First-principles data

CoNiSi4 (R-3m), neutral Ni vacancy, 24-atom cell, from the pure elements by WC (remark: doubtful: it includes the strain energy of another functional's geometry) => formation energy 2.73 eV
tetragonal YPtGa₃ (#119), neutral missing gallium atom (4-fold site), 25-atom supercell by DFT (r2SCAN) => density of states within about 0.4 eV of the Fermi level 0.435 states/eV per atom
orthorhombic AgBiO₂ (110) surface (#26), 7.0 Å thick by DFT-PBE => computed band gap 1.21 eV
orthorhombic IrWO₅ (#38) by DFT-PBE (remark: doubtful: it includes the strain energy of another functional's geometry) => formation energy -1.37 eV per atom
trigonal Hf₂ZrSe₆ (#164), neutral missing selenium atom (site 3 of 3), 36-atom simulation cell, with respect to the elemental phases by PBE+D3(BJ) => formation energy 3.80 eV
triclinic BiSb₃Se₃Te₃ (#1) by HSE06@PBE => computed gap between filled and empty levels 0.134 eV
trigonal AuCu₂ (112̄0) surface (#164), 4.1 Å thick by EAM (force field) => surface energy 1.68 J/m²
TaRhTe3S, sheet by DFT-PBE => formation energy -0.53 eV per atom
rhombohedral Zn₂AsBr (112̄0) surface (#160), 4.0 Å thick by hybrid DFT (HSE06) => ionization energy 6.19 eV
phenacite-type Ge₃N₄ by PET-OMat-S (machine-learned potential) => formation energy -0.10 eV per atom; vs experimental value: Ge3N4 (phase not stated): formation enthalpy = -65.3 kJ/mol (298 K)
TaWSSe3 (P3m1), neutral Ta vacancy, 24-atom cell, from the pure elements by r²SCAN+D3(BJ) => formation energy 3.99 eV
Lu₂O₃, (0001)-oriented slab, slab thickness of about 12 Å by DFT-PBE => lattice constant a 3.564 Å, mean distance to the nearest neighbour 2.222 Å, height between the outermost atoms 9.957 Å